Simulation summary

Within DFT-r2SCAN, MoYN₃ in No. 11 is found to have a nearest neighbours (Mo–N) of 1.77 Å and a nearest neighbours (Y–N) of 2.30 Å.
Within PBEsol+U, ZnVO3 in Cmcm is found to have a strongest infrared line of 502 cm-1, a strongest infrared line's intensity of 1159 km/mol, a total infrared intensity of 3457 km/mol and a highest polar longitudinal frequency of 1049 cm-1.